formula & space group & functional & enthalpy of formation [eV per atom] \\
\hline
AgHF$_{2}$ & R$\bar{3}$m & GGA-PBE & -1.30 \\